| formula | space group | case | functional | remark | result | experimental value |
|---|---|---|---|---|---|---|
| Pt9Ag17Al | R3m | - | r2SCAN meta-GGA | - | shear modulus G 46 GPa; Young's modulus 125 GPa | - |
| K2Sc3Te6 | C2/m | - | r2SCAN meta-GGA | - | total magnetic moment per atom 0.00 μ_B/atom | - |
| Pt7RuN16 | R-3 | - | r2SCAN meta-GGA | - | ΔHf 0.39 eV/atom | - |
| Ca4Bi6O13 | Amm2 | interstitial Cl | the study of a defect (r2SCAN, against HSE06's band edges) | - | ΔEf of the defect at midgap under optimal growth conditions for its formation 2.44 eV; formation energy of the interstitial with the Fermi level at midgap, referenced to the pure element 0.49 eV | - |
| ScZrN | P-6m2 | Mg interstitial defect | r2SCAN meta-GGA | - | insertion voltage for a single Mg atom -0.30 V; relaxation volume Ω_rel of an interstitial magnesium atom 15.7 Å^3; change in total magnetization of the cell upon insertion of one Mg atom 0.01 Bohr magnetons | - |
| B19′ ZrCu martensite | - | - | r2SCAN+rVV10 | - | shear modulus G 38 GPa; Young's modulus 103 GPa | ZrCu (amorphous): shear modulus 28.7 GPa (ultrasonic velocity), Young's modulus 84 GPa (metallic glass, compression test) |
| Y8MnAl7O24 | P-1 | - | r2SCAN0 | - | computed electronic band gap 4.34 eV | - |
| (11-21) LuPdIn surface | P-62m | - | r2SCAN meta-GGA | - | γ_surf 1.19 J/m^2 | - |
| (1 1 -1) Na2GeS3 surface | P21/c | - | r2SCAN+rVV10 | perhaps lowered by a distortion | γ_surf 0.41 J/m^2 | - |
| Bi3InO6 | R-3 | - | r2SCANh | - | computed lowest direct bandgap 3.44 eV; computed electronic band gap Eg with SOC included 3.16 eV; mass density 8.42 g cm⁻³; signed distance to the hull of all other phases (positive above) 66 meV/atom | - |
| Sr3Zr2O7 | Cmc21 | - | HSE06 hybrid DFT | - | computed lowest direct bandgap 5.39 eV; computed electronic band gap Eg with SOC included 5.34 eV; mass density 5.24 g cm⁻³; signed distance to the hull of all other phases (positive above) 4 meV/atom | - |
| CaYCu4Si4 | P4/mmm | - | DFT (PBEsol) | - | volume per atom 15.5 A^3/atom | - |